First-principles data

BiSb$_5$Se$_3$Te$_6$ in #156 by r2SCAN+D3(BJ) => cell parameter a 4.213 angstrom, unit-cell parameter c 30.34 angstrom
(010) ZrYSe$_3$ surface in #11, 3.8 Å thick film by DFT-r2SCAN => surface energy γ 0.42 J m-2
ordered In$_{0.25}$Al$_{0.75}$Sb in #160 by DFT-HSE06 => cell volume per atom 30.7 Å^3/atom
CrCo$_2$S$_4$ in #111 by vdW-DF-C09 => density of states within about 0.4 eV of the Fermi energy 0.852 states/eV per atom, highest spin magnetic moment among all atomic sites 0.002 μ_B
AlB2-type YB$_2$ in #191, calcium atom occupying an yttrium lattice site (Ca$_\text{Y}$), substitution level 1/8 by DFT-r2SCAN => density of states within about 0.4 eV of the Fermi energy 0.292 states/eV per atom
Zn$_2$Pt$_4$MgGe in #123, nickel atom occupying a zinc lattice site (Ni$_\text{Zn}$) (next to 4 Ge and 8 Pt), 25% Ni-doped by PBEsol+DMFT => highest long-lived on-site d-electron moment in the paramagnetic (PM) phase 0.429 μ_B, largest instantaneous d-shell magnetic moment 1.012 μ_B
CoCdC$_2$O$_6$ in #148 by PBEsol+DMFT => highest long-lived on-site d-electron moment in the paramagnetic (PM) phase 2.862 μ_B, largest instantaneous d-shell magnetic moment 2.886 μ_B
Al$_4$Cu$_4$La$_3$ in #121, nickel atom occupying a copper lattice site (Ni$_\text{Cu}$), substitution level 1/12 by r2SCAN+rVV10 => density of states within about 0.4 eV of the Fermi energy 0.564 states/eV per atom
(001) GaRh$_6$Sc$_5$ surface in #71, 13.3 Å thick film by DFT-r2SCAN => surface energy γ 1.87 J m-2
Au$_2$Nb$_3$ in #139 by rev-vdW-DF2 => density of states within about 0.4 eV of the Fermi energy 0.654 states/eV per atom
Sc2ZnSnN4 in Pm, neutral Sn vacancy, 32-atom cell, from the pure elements by DFT-r2SCAN (remark: doubtful) => E$_f$ 6.96 eV
(001) Ti$_6$CN$_2$ surface in #136, 9.1 Å thick film by DFT-r2SCAN => nearest-neighbor distance averaged over all atoms 2.013 angstrom, slab thickness d between the centres of the outermost atoms 7.463 angstrom, separation of the closest pair of atoms 1.908 angstrom
(001) Au$_2$Mg$_4$Ca surface in #136, 11.1 Å thick film by DFT-HSE06 => work function Φ 3.66 eV
Al$_2$InN$_2$P in #8, neutral vacancy on the nitrogen sublattice (V$_\text{N}$) (site 3 of 4), vs. pure elements, 36 atoms/cell by DFT-PBEsol => E$_f$ 3.20 eV
(010) TiSi surface in #63, 9.3 Å thick film by DFT (LDA) => density of states within about 0.2 eV of the Fermi energy 0.936 states/eV per atom
Ru$_7$Ba$_2$O$_{18}$ in #2, germanium atom occupying an oxygen lattice site (Ge$_\text{O}$) (site 3 of 9), substitution level 1/18 by r2SCAN+rVV10 => density of states within about 0.4 eV of the Fermi energy 0.560 states/eV per atom